Q: What does transition-state theory on r²SCAN+rVV10 give for the etch step (*Si)SiCl3 + Cl(g) → *Si• + SiCl4(g) (Cl• breaking the last Si-Si back bond; once the site has reacted with 2 Cl2) on Cl-terminated Si(100)-(2×1), one Cl per dimer atom (A = 1.18 nm² per surface cell) (remark: this method missed its lab check on barriers; includes the strain of a crowded layer; semilocal DFT tends to lower or remove radicals' barriers; without the halogen atom's spin-orbit coupling)?
A: The log10 of the pseudo-first-order rate constant in s⁻¹ per free site, from the gas at 1 Torr and 25 °C is 3.2, the log10 of the pseudo-first-order rate constant in s⁻¹ per free site, from the gas at 1 Torr and 250 °C is 3.7 and the log10 of the pseudo-first-order rate constant in s⁻¹ per free site, from the gas at 1 Torr and 600 °C is 4.0.